Simulation summary

| formula | system | theory | remark | result |
|---|---|---|---|---|
| N on Mo's site in free-standing monolayer MoSi2N4 | - | r2SCAN+rVV10 | such values missed their lab check | (+/0) CTL above the VBM 0.05 eV; (+/0) CTL below the CBM 1.85 eV; Fermi-level position of the +1/0 charge-state transition, with the vacuum level as zero -5.42 eV; (0/-) CTL above the VBM 1.06 eV; (0/-) CTL below the CBM 0.84 eV; Fermi-level position of the 0/-1 charge-state transition, with the vacuum level as zero -4.41 eV |
| a 6-atom Co cluster on Si(111), with one CH3 on each top Si atom | lowest form found, unreacted with the surface | HSE06+D3(BJ)//r2SCAN+rVV10 | the same calculation in r2SCAN+rVV10 missed its lab check; a larger cell may hold a lower, longer shape; rests on an intact structure that is metastable against reacting with the surface | per-atom atomisation energy of the adsorbed cluster into gas-phase atoms, leaving the clean slab 1.67 eV; E_frag (4 + 2 atoms, fragments adsorbed) -1.91 eV |